DFT results

1. Sr2Ag2PSb (P-6m2): HSE12 (remark: doubtful) calculated E_gap 0.46 eV